Calculated properties

Within PBEsol, monoclinic TaMo4 (C2/m) is found to have a density of states within about 0.2 eV of the Fermi level of 0.514 states/eV per atom.